Crystal; Space group; Case; Theory; Remark; Largest spin moment on one atom [μB]
Cs3IrO4; #139; -; HLE17; -; 0.918
chalcopyrite MgSiP2; -; Na incorporated on the Mg sublattice (Na(Mg)), 1 in 16; r2SCAN50; -; 0.091
Cs3ReO4; #44; As incorporated on the O sublattice (As(O)) (5-fold site), 25% As; PBEsol; doubtful: differences from other cells or methods may come from unequal k-meshes, smearings or other settings; 0.346
(100)-oriented YScCr2O8 surface; #119; 6.9 Å film; r2SCAN; -; 0.847
LaTaO4; #36; Pd incorporated on the Ta sublattice (Pd(Ta)), 25% Pd; LDA; doubtful: the cells may be in different spin or electronic states, so their differences needn't come from the stated change; 0.315
Ta2CrS6; #12; -; HSEsol; -; 2.819
KAgCl3; #15; neutral native Ag interstitial (Ag(i)), 30-atom cell; r2SCAN; -; 0.144
Cs2KTiF6; Fm-3m; -; HISS; -; 0.794
(110)-oriented Ba2PoMnO6 surface; #225; 8.7 Å film; vdW-DF-C09; not the ground state; 3.647
MnTeMoO6; #18; -; r2SCAN+rVV10; not the ground state; 4.337
(110)-oriented beta-Co2P2O7 surface; -; 10.0 Å film; r2SCAN; -; 2.683
Cs3FeBr5; #140; -; r2SCAN+rVV10; -; 3.499